DFT results

We ran r2SCAN+rVV10//rev-vdW-DF2 on the reaction RhCp(CO)2* → Rh(CO)2* + (Cp)* on Rh(211) precovered with 1.7 (Cp) per nm² (1.78 nm² cell) (remark: the same calculation in rev-vdW-DF2 missed its lab check on clean surfaces' barriers; the layer rearranges into a higher form than its reference, and a lower one may exist; an adsorbate's ring lies on the surface, and has nearly left its metal; the search may have missed a lower arrangement of the layer; the slab's lower magnetic state isn't used) and found that its activation energy (E$_{a}$) relative to the adsorbed reactant state is 0.49 eV.
When the reaction Ir(EtCp)(CO)2* → Ir(EtCp)(CO)* + CO* on Ir(111) precovered with 5.6 NH per nm² (1.61 nm² cell) is calculated with optB88-vdW//rev-vdW-DF2 (remark: the same calculation in rev-vdW-DF2 missed its lab check on clean surfaces' barriers; the layer rearranges into a higher form than its reference, and a lower one may exist; an adsorbate's ring lies on the surface, and has nearly left its metal; the layer has a lower arrangement that the search missed; the barrier may be too high, as the path starts above the reactants' lowest state; the search may have missed a lower arrangement of the layer), the activation energy (E$_{a}$) relative to the adsorbed reactant state is 1.03 eV.
When the reaction CH$_{3}$CH(CH$_{3}$)OH* → CH$_{3}$C(CH$_{3}$)OH* + H* on Ru(0001) precovered with 1.3 DMPD per nm² (1.59 nm² cell, dmpd: 2,4-dimethylpentadienyl) is calculated with rev-vdW-DF2 (remark: this method missed its lab check on clean surfaces' barriers), the activation energy (E$_{a}$) relative to the adsorbed reactant state is 0.82 eV.